Compound & Space group & Case & Method & Average DOS within approximately ±0.4 eV of the Fermi level [states/eV per atom] \\
\hline
La$_{3}$Co$_{3}$Ni$_{3}$As$_{5}$P & P1, triclinic & middle dopant pair & r2SCAN+rVV10 & 0.556 \\